Task: estimate the DFT-LDA result for Co$_2$PdSe$_4$ (P1) (P1 site ordering) (remark: doubtful: it includes the strain energy of another functional's geometry).
Answer: energy per atom referenced to the C2/m atomic arrangement 20.73 meV per atom

Q: What does PET-OMat-S (machine-learned potential) give for WSn2S4Se2 (P1) (P1 order) (remark: doubtful: it includes the strain energy of another functional's geometry)?
A: The energy per atom referenced to the C2/m atomic arrangement is -51.82 meV per atom.